Ni2B(111) slab (Fm-3m), 8.3-Å-thick slab | DFT-LDA | work function φ 5.0 eV